- amorphous multicomponent oxide with In, Ga and Zn cations in a mole ratio of 1:3:6, O atom (bonded to 2 Ga and 1 Zn at 1.82 to 2.05 Å), pristine, quenched model 7: DFT-r2SCAN (remark: such values missed their lab check; a learned potential made the glass) quadrupole coupling C_Q of ¹⁷O 5.40 MHz, field-gradient asymmetry η 0.51